DFT results

Compound, Space group, Method, Computed energy band gap [eV], expt.
Li2ZnCl4, Fd-3m, DD-RSH-CAM with spin-orbit coupling, 7.82, -
BaZn4O5, Cmmm, r²SCAN, 1.72, -
GeS, P1, HSE, 1.50, "GeS (phase not stated): band gap 1.65 eV (indirect, bulk)"
CuGaCl4, P-42c, DD-r2SCANH with spin-orbit coupling, 8.35, -